Computed values

vdW-DF run on YScInN₃ [P3m1], Zr_Sc, substitution level 1/4 (remark: doubtful: it includes the strain energy of another functional's geometry) finished: substitution energy = 0.6 eV
PW91 run on K₂Au₂GeSe₄, (010) thin film, thickness: approx. 10 Å, indexing: ordered cell, substitution: S for outermost Se finished: ionization energy = 5.1 eV
DFT-LDA run on Cd2Hg2ZnTe5 [R3m], (11-20) surface, 6.9 Å film (remark: doubtful: it includes the strain energy of another functional's geometry) finished: surface energy = 0.3 J/m²
DFT (PBEsol) run on InGa₂As₃ [Imm2] finished: volume = 25 Å³ per atom
r2SCAN meta-GGA run on In2SeS [P4/mmm] finished: density of states within about 0.4 eV of the Fermi level = 0.422 states/eV per atom, highest zone-centre vibration of the computed cell = 173.9 cm⁻¹, energy of mixing from InSe and InS in the Fm-3m structure = 8.847 meV/atom
r2SCAN meta-GGA run on ZrSeS₂, substitutional vanadium on the Zr site (next to 4 S and 4 Se) in a sheet, substitution level 1/8 finished: net spin moment of the cell = 1 μB, largest spin moment on one atom = 1.334 μB
r2SCAN meta-GGA run on Co₄Al₃Fe [Im3̄m], V_Co⁰, periodic cell with 32 atoms finished: density of states within about 0.4 eV of the Fermi level = 0.475 states/eV per atom, spin polarisation near the Fermi level = 0.97 %, net spin moment of the cell = 21.29 μB, largest spin moment on one atom = 2.885 μB
rev-vdW-DF2 run on 2H-MoTe2 [P63/mmc] finished: electron effective mass = 0.55 electron masses
DFT (PBE) run on (112̄0)-oriented LiYNCl surface [R3m], 7.0 Å thick finished: surface energy = 0.9 J/m²
rVV10 run on GeBi₂Te₄ [R3̄m], two-dimensional structure, 1 layer thick finished: formation energy = -0.1 eV per atom
r2SCAN meta-GGA run on (010)-oriented WTiSi₂ surface [P6̄m2], 8.9 Å thick (remark: doubtful: it includes the strain energy of another functional's geometry) finished: surface energy = 2.2 J/m²
r2SCAN meta-GGA run on La3Ga [Pm-3m] finished: density of states within about 0.2 eV of the Fermi level = 1.292 states/eV per atom, mean Fermi velocity = 3.212 10⁵ m/s
DFT (PBE) run on PtSeTe [P3m1], (11-20) surface, 9.8 Å film finished: density of states within about 0.2 eV of the Fermi level = 0.293 states/eV per atom
DFT-LDA run on (101̄0)-oriented SnGe surface [P6₃mc], 7.4 Å thick hydrogen-passivated film finished: surface energy relative to the bulk and H2 molecules = 0.328 J/m²
DFT (PBE) run on GaAlAsSb [Pmm2] finished: lattice constant a = 4.228 Å, lattice constant b = 4.234 Å, lattice constant c = 5.985 Å, density = 4.547 g/cm³, mean distance to the nearest neighbour = 2.558 Å, mean distance from Ga to its 4 nearest neighbours = 2.596 Å
DFT-LDA run on W₄Se₅Te₃ [P1], Se_Te⁰ (site 1 of 3), 24-site supercell, all Δμ = 0 relative to the elemental phases (remark: doubtful: it includes the strain energy of another functional's geometry) finished: formation energy = -0.6 eV
DFT (PBEsol) run on Al₂O₃ [R3̄], Cl_O, substitution level 1/24 finished: calculated widest gap near the Fermi level = 5.102 eV, calculated gap between filled and empty levels = 0.000 eV; vs observed: undoped Al2O3 (phase not stated): band gap 9.0 eV (bulk)
WC run on CsBiF₆, (112̄0) thin film, roughly 8 angstroms thick finished: electron affinity = 6.7 eV
DFT (PBEsol) run on (100)-oriented Sr₂GaTaO₆ surface [I4/m], 11.1 Å thick finished: ionization energy = 5.9 eV
DFT-LDA run on TlGaSeTe [P3̄m1] finished: density of states within about 0.2 eV of the Fermi level = 0.152 states/eV per atom
DFT-LDA run on (110)-oriented MnNiAl₂ surface [P4/mmm], 4.0 Å thick (remark: doubtful: it includes the strain energy of another functional's geometry) finished: surface energy = 2.2 J/m²
DFT (PBEsol) run on Sc₄Al₃N₇ [Immm], C_N (next to 6 Al), dopant: C, 14.3% finished: calculated gap between filled and empty levels = 0.000 eV
DFT (PBE) run on WTeS [C2/m], two-dimensional structure, 2-layer slab finished: electron effective mass = 0.55 electron masses
r2SCAN+rVV10 run on TaSnSe₄ [P3̄m1] finished: density of states within about 0.4 eV of the Fermi level = 0.291 states/eV per atom